DFT results

Compound; Space group; Functional; Result
Y2RhSe; Cmcm; r2SCAN; "absorption of a small sphere in water (400 to 700 nm) 19 μm²/μm³; absorption of a small sphere in water (700 to 1350 nm) 7.8 μm²/μm³"
CsBa2Ti2F11; I-4m2; r²SCAN+U shifted to the HSE06 gap; "refractive index at long wavelengths 1.51; electronic permittivity 2.28; refractive index at 589 nm 1.53; birefringence at long wavelengths 0.019; birefringence at 589 nm 0.041; Abbe number 30"
YbFeOSe; P63mc; HSE06; theoretical band gap 1.48 eV
C13H13F2NO5; P-1; r²SCAN+rVV10; "nearest neighbours (C–H) 1.08 Å; nearest neighbours (C–O) 1.21 Å; nearest neighbours (O–N) 1.23 Å; nearest neighbours (C–F) 1.36 Å; nearest neighbours (C–C) 1.37 Å"